crystal  space group  case  functional  remark  isotropic hyperfine coupling constant a_iso for ¹¹⁵In [MHz]  axial component of the ¹¹⁵In hyperfine tensor, (A∥ − a_iso)/2 [MHz]
cubic In2O3  -  substitutional Os on the In site, charge +3, spin 1, on the In site with 6 O at a mean 2.19 Å, about C2 symmetry, nucleus: In with 6 O at 2.10 to 2.38 Å, 3.92 Å from the atom with the most spin, mean of 2 alike  r²SCAN on HSE06 geometries  the isotropic part lacks core polarization  6.19  0.45
InGaZnO4  P2/m  substitutional W on the In site, Ga and Zn ordered in rows, charge +1, spin 1, on the In site with 6 O at a mean 2.19 Å, about C2h symmetry, nucleus: In with 6 O at 2.14 to 2.24 Å, 3.33 Å from the atom with the most spin, mean of 4 alike  HSE06 hybrid DFT  sensitive to the k-mesh; the isotropic part lacks core polarization  234  2.64
zinc-blende InP  F-43m  Si on In's site next to a vacancy of In, charge -1, spin 1/2, about C1 symmetry, nucleus: In with 4 P at 2.54 to 2.57 Å, 2.55 Å from the atom with the most spin  PBEsol on HSE06 geometries  the isotropic part lacks core polarization  -64.6  2.96
beta-Ga2O3  C2/m  Fe on Ga's site next to In on Ga's site, charge 0, spin 5/2, on the Ga site with 6 O at a mean 2.00 Å and the Ga site with 6 O at a mean 2.00 Å, about C1 symmetry, nucleus: In with 6 O at 2.08 to 2.19 Å, part of the defect, 3.1 Å from the atom with the most spin  DD-PBE0 on HSE06 geometries  the isotropic part lacks core polarization  6.00  0.60